First-principles data

trigonal Mg2ZnO3 in P-3m1, no. 164, (11-20) surface, slab thickness = 6.0 Å; GGA-PBEsol; VBM depth below vacuum 4.8 eV